Simulation summary

With r²SCAN, we obtain for a neutral Rh vacancy in Rh (space group Fm-3m) (remark: not checked against measurements) a defect formation energy, ΔEf of 1.84 eV. With r²SCAN, we obtain for an O atom (bonded to 1 Ga and 3 Zn at 1.89 to 2.06 Å) in InGaZnO₄ (amorphous, quench rate = 3 K/ps) (pristine structure from quench run 1) (remark: such values missed their lab check; a learned potential made the glass; the sign means little, as η is near 1) a ¹⁷O QCC (C_Q) of 2.23 MHz and a ηQ of 0.98. With a collision-limit estimate on CCSD(T)//PBE0-D3(BJ) with Lindemann falloff, we obtain for the gas-phase reaction CF3CHCHC(CF3)O → CF2CHCHC(CF3)O + F (remark: not checked against measurements) a log10 of the upper limit to the rate constant in s⁻¹ at 300 °C in 100 Pa of N₂ of -22.9. With B2GP-PLYP-D3(BJ)//ωB97X-D3(BJ), we obtain for the gas-phase dissociative ionization e⁻ + i-C3F7CN → CF3CFCN + CF3⁺ + 2 e⁻ (parent molecule: heptafluoroisobutyronitrile) (remark: this method's mean absolute error is over its lab check's limit) a 0 K thermochemical limit for the reaction of 12.44 eV. With HSE06 on r²SCAN geometries, we obtain for an O atom (bonded to 4 Zn at 1.93 to 2.06 Å) in non-crystalline Ga-Zn oxide of metal composition Ga:Zn = 1:5 (pristine structure from quench run 1) (remark: such values missed their lab check; a learned potential made the glass) a ¹⁷O QCC (C_Q) of 3.52 MHz. Calculations on Lu2NiSn6 (space group Cmmm) (r2SCAN structure, axes a < c < b) with LAK + Boltzmann transport with a constant mean free path (remark: not checked against measurements) yield a three-axis average of the transverse orbital MR at a field-mean free path product of 100 T nm of 3.0 %, a three-axis average of the transverse orbital MR at a field-mean free path product of 1000 T nm of 77 %, a longitudinal orbital magnetoresistance Δρ/ρ at Bℓ = 100 T nm, averaged over three axes of 1.4 % and a longitudinal orbital magnetoresistance Δρ/ρ at Bℓ = 1000 T nm, averaged over three axes of 22 %. With r²SCAN-D4//ωB97X-D3(BJ), we obtain for the gas-phase ion-pair dissociation e⁻ + OsOF₂ → OsOF⁺ + F⁻ + e⁻ (remark: not checked against measurements; a ground state's spin is unsure) a 0 K thermochemical limit for the reaction of 11.19 eV. With rev-vdW-DF2, we obtain for HN(CH3)2 adsorbed on Al-terminated RuAl(100) (remark: this method missed its lab check on binding energies) a Gibbs free energy change on adsorption (harmonic) at 200 °C and 10 Pa of 0.16 eV, a Gibbs free energy change on adsorption (harmonic) at 300 °C and 10 Pa of 0.42 eV and a Gibbs free energy change on adsorption (harmonic) at 400 °C and 10 Pa of 0.67 eV. Calculations on a stack of monoclinic HfO2(010) between W(110) electrodes with 5.6 more O per nm² (interface index 1) with r²SCAN (remark: one small model of the interface) yield an area-normalized count of W–O bonds linking electrode and oxide of 27.1 per nm² and a mean electrode-to-oxide W-O bond length of 2.18 Å. With LAK on r²SCAN geometries, we obtain for a Zn atom (bonded to 4 O; 2.64 Å from the defect) at interstitial H (charge -1; as a hydroxyl; nearest metals Zn at 2.4 Å, In at 2.6 Å, Zn at 2.6 Å, In at 2.7 Å and Zn at 2.9 Å) in amorphous oxide with a metal composition of In:Ga:Zn = 5:1:3 (remark: such values missed their lab check; a learned potential made the glass; it may ionize in a larger cell; metals trap two of the electrons, and in HSE06 such forms are almost never as stable as charge +1; includes a lasting rearrangement of the glass) a ⁶⁷Zn quadrupole coupling constant (C_Q) of 15.8 MHz. Calculations on an H atom (neighbours Ga at 1.67 Å (which has 3 O), Zn at 1.77 Å (3 O); nearest O at 2.66 and 2.71 Å) at an O vacancy holding one H (charge -1; as H on metal; the missing O was bonded to 1 In, 1 Ga and 2 Zn; nearest metals Ga at 1.9 Å, Zn at 2.0 Å, Zn at 2.3 Å, In at 2.9 Å and Zn at 3.5 Å) in amorphous In-Ga-Zn oxide (In:Ga:Zn = 1:3:6) with r²SCAN (remark: such values missed their lab check, which had only other elements; a learned potential made the glass; it may ionize in a larger cell; metals trap two of the electrons, and in HSE06 such forms are almost never as stable as charge +1) yield an electric quadrupole coupling constant C_Q of the ²H nucleus of 0.055 MHz and a ηQ of 0.56. With scalar-relativistic r²SCAN, we obtain for an isolated pair of neutral Al and Nb atoms (lowest electronic state found, relative to the separate atoms) (remark: not checked against measurements) an interaction energy at a separation of 1.8 Å of 2.591 eV, an interaction energy at a separation of 2 Å of 0.095 eV, an interaction energy at a separation of 2.2 Å of -1.435 eV and an interaction energy at a separation of 2.4 Å of -2.068 eV. Calculations on the elementary step Al(C₂H₅)I* + * → Al(C₂H₅)* + I* on θ-CuAl₂(001) with Al termination with rev-vdW-DF2 (remark: this method missed its lab check; the saddle has no imaginary mode on a rigid slab) yield an activation energy from the adsorbed reactant of 0.28 eV. With r²SCAN+rVV10, we obtain for the reaction [C4H7O]* + MoF6 → F* + [C4H7O]MoF5* at a full inhibitor layer of butanal (bound by butanal → C4H7O* + ½ H2; 5.6 per nm²) on clean (100) surface of TiN (slab cell with a surface area of 1.78 nm²) (remark: not checked against measurements; from a constrained structure, not a true saddle; the top may be a constrained point on the way into the layer) an apparent activation energy relative to the separated reactants of -0.24 eV. Calculations on the gas-phase reaction [Mo(OMe)4]2 → 2 Mo(OMe)4 with PBE0-D3(BJ) (remark: not checked against measurements; a ground state's spin is unsure) yield a dissociation enthalpy ΔH at 298 K of 194.1 kJ/mol and a reaction entropy at 298 K and 1 bar of 205 J/(mol K). Calculations on self-trapped holes (a peroxide at charge +2) in amorphous In-Ga oxide (In:Ga = 1:2) (on atoms within a few Å of an O site at the top of the valence band, originally bonded to In at 2.02 Å, In at 2.08 Å, In at 2.12 Å) with HSE06 (relaxed in HSE06) (remark: a learned potential made the glass; not checked against measurements, and a related check on crystals missed; one site in one model) yield a correlation energy U of -0.97 eV.